Simulation summary

We ran r2SCAN on Ta3VC4 (R-3m) and found that its mean atomic volume is 10.6 A^3/atom.

When Mg3WN4 (Pmn21) is calculated with r2SCAN+rVV10, the volumetric mass density is 5.06 g cm⁻³, the energy relative to competing phases is 27 meV/atom and the cohesive energy of the solid is 5.21 eV per atom.

When T′-Pr2CuO4 (I4/mmm) is calculated with HSE06 (remark: 4f levels left out), the calculated minimum vertical gap between the valence and conduction bands is 2.69 eV.

When Ti4V2NiPd (Pmmm) is calculated with r2SCAN, the compression modulus is 145 GPa.